Simulation summary

crystal & space group & system & theory & remark & surface energy [J/m²] \\
\hline
BaMo3Te3 & P63/m & (0001) surface, 4.6 Å film & HSE06 & doubtful: it includes the strain energy of another functional's geometry & 0.60 \\
Cd2Hg2STe3 & R3m & (11-20) surface, 11.2 Å film & PET-MAD-S 1.6 (machine-learned potential) & - & 0.19 \\
RhCo$_4$Ga$_5$(1 1 0) & P4/mmm & 6.1 Å film & r²SCAN & doubtful: the cell isn't fully relaxed & 1.59 \\
CaPtH4 & Immm, no. 71 & (100) slab, 11.6 Å film & LDA & doubtful: it includes the strain energy of another functional's geometry & 0.72 \\